Simulation summary

PbSSeSn [P4/mmm] by SCAN => theoretical band gap 0.00 eV
PtSe2, ultrathin sheet, two layers, parallel, Se over Se by PBE+D3(BJ) => ionization energy 5.30 eV
ordered Hf0.5Ti0.5NbCN [P3m1], 1 + 1 superlattice by PET-OMAD-S (machine-learned potential) => bulk modulus 262 GPa
AgF4Y [R-3m] by DFT (LDA) => volume 13.7 Å³ per atom
S2SeSnTeTi [P3m1], 1 + 1 superlattice by r2SCAN+rVV10 => theoretical band gap 0.00 eV
ordered Cs0.5Na0.5Au [P4/mmm] by DFT (LDA) => volume 25.8 Å³ per atom
CrN2Ti [P4/mmm] by DFT (LDA) => density of states within about 0.4 eV of the Fermi level 0.470 states/eV per atom, spin polarisation near the Fermi level 17.34 %, largest spin moment on one atom 2.533 μB
MnSb [P63/mmc] by DFT-PBEsol => lattice constant a 3.990 Å, lattice constant c 5.451 Å, density 7.809 g/cm³, mean distance to the nearest neighbour 2.676 Å, mean distance from Sb to its 6 nearest neighbours 2.676 Å; vs observed: a = 4.14 Å (hexagonal, X-ray diffraction), density 6.9 g/cm³
FeCoB2 [Pbcm], 2 + 2 superlattice by DFT-PBE (remark: not the ground state) => mean distance from Fe to its 7 nearest neighbours 2.126 Å
ordered Ta0.5Nb0.5Re [C2/m] by DFT-PBEsol => formation energy -0.17 eV per atom
LaYLuAlO6 [R3], 1 + 1 superlattice by DFT (r2SCAN) => formation energy -3.57 eV per atom
InSbSeTe2, ultrathin sheet, two layers, turned 180°, Te over In by PBE+D3(BJ) (remark: doubtful) => electron affinity 5.25 eV
InGaSSe, sheet, two layers, turned 180°, S over Ga by DFT (LDA) (remark: doubtful) => electron affinity 4.44 eV
S3SnTeZr [P1], 3 + 3 superlattice by AM05 (remark: doubtful: it includes the strain energy of another functional's geometry) => formation energy -0.59 eV per atom
MoTaW6 [R-3m], 1 + 1 superlattice by revPBE => theoretical band gap 0.00 eV
HfO4V [Cmmm], 1 + 1 superlattice by LAK => largest spin moment on one atom 1.020 μB
ordered Ga0.5Al0.5P [P-4m2] by revPBE => hole mass (harmonic mean over directions) 0.278 m_e
Pd2SnGe [Pmn21] by DFT (r2SCAN) => volume 17.8 Å³ per atom
AgIn2NaSe4 [I-4], 1 + 1 superlattice by PBE0 => theoretical band gap 2.28 eV
Te2W, ultrathin sheet, two layers, turned 180°, Te over W by hybrid DFT (HSE06) (remark: doubtful: the step to a band edge, which was taken from another method's bands, may not hold here) => ionization energy 4.98 eV
SbSn [P6/mmm], 1 + 1 superlattice by DFT-PBEsol => density of states within about 0.4 eV of the Fermi level 0.537 states/eV per atom
rock-salt CaSe [Fm-3m] by DFT-PBE => hole mass (harmonic mean over directions) 0.384 m_e
GeSb2Te4, ultrathin sheet by TPSS (remark: doubtful) => ionization energy 4.56 eV
HfSTe, sheet, two layers, parallel, S over S by PBE+D3(BJ) (remark: doubtful) => work function 4.63 eV